Simulation summary

Mo substituting for Al at the Σ5 (210)[001] symmetric tilt grain boundary in L12 Al3Sc, number of solute atoms per unit GB area = 0.89 nm⁻²
functional: r²SCAN
remark: not checked against measurements
segregation energy from the same sort of site in bulk Al3Sc (negative if bound) (most stable site): -0.85 eV